Calculations on Ce replacing Y (Ce_Y) in YAG (Al5Y3O12) (Ia-3d) with DFT (r2SCAN) yield a distance from the Ce atom to its nearest neighbour, O (charge -1) of 2.41 Å and a displacement of the Ce atom from the lattice site (charge -1) of 0.01 Å.